When triclinic Ca5Y3Mn3Ti5O24 (P1) is calculated with r2SCAN meta-GGA (remark: hardly tested for such a crystal), the μ0H_K from r2SCAN is 1.8 T, the κ (magnetic hardness, r2SCAN) is 1.70 and the upper limit of (BH)_max in r2SCAN is 19 kJ/m³.